- GaCrO3 (R3c): DFT (PBE) directionally averaged hole effective mass (harmonic mean) 2.999 m0, max. atomic spin moment m$_s$ 2.429 μ_B
- silicon dioxide (C2, No. 5): DFT (PBE) (remark: doubtful) directionally averaged hole effective mass (harmonic mean) 4.746 m0
- CsKH6SnO6 (R3): r2SCAN meta-GGA (remark: doubtful) directionally averaged hole effective mass (harmonic mean) 4.495 m0
- HfZrO4 (R-3m), on the lattice of HfTiO4: vdW-DF directionally averaged hole effective mass (harmonic mean) 0.714 m0
- Ba$_3$HfO$_9$Ti$_2$ (Pmm2, No. 25), +1.6% biaxial strain in (001), no Poisson relaxation: DFT (PBE) (remark: doubtful) directionally averaged hole effective mass (harmonic mean) 1.341 m0
- AgBiK$_2$ (Cmcm, No. 63), under uniaxial strain of +0.75% in the [100] direction: DFT (PBE) directionally averaged hole effective mass (harmonic mean) 1.286 m0, strain energy 0.179 meV atom⁻¹, σ (uniaxial, tension positive) 0.220 GPa
- Al$_2$LaLuO$_6$ (R32, No. 155), +1.2% biaxial strain parallel to (0001): rSCAN directionally averaged hole effective mass (harmonic mean) 0.955 m0
- lead(II) selenite, atomically thin sheet, in-plane ε$_{xx}$ = ε$_{yy}$ = -1.5%: DFT (PBEsol) directionally averaged hole effective mass (harmonic mean) 2.338 m0, strain energy 1.347 meV atom⁻¹, average in-plane stress σ$_{2D}$ (+ tensile, − compressive) -0.381 N/m
- MgPbZn3S5 (R3m), on the lattice of MgCdZn3S5: PW91 directionally averaged hole effective mass (harmonic mean) 1.376 m0
- O$_8$Si$_2$TaY (I$\bar{4}$m2, No. 119): r2SCAN meta-GGA directionally averaged hole effective mass (harmonic mean) 2.485 m0
- Al$_2$LiNaS$_4$ (C222$_1$, No. 20): DFT (PBEsol) directionally averaged hole effective mass (harmonic mean) 1.081 m0, polycrystalline shear modulus in the Voigt-Reuss-Hill approximation 12.28 GPa, Young's modulus (Voigt–Reuss–Hill average) 33.02 GPa, ν (Hill average) 0.344, polycrystalline longitudinal sound velocity 5.045 km s⁻¹
- Al$_3$Ga$_3$O$_{12}$W (R3, No. 146): optB86b-vdW directionally averaged hole effective mass (harmonic mean) 2.253 m0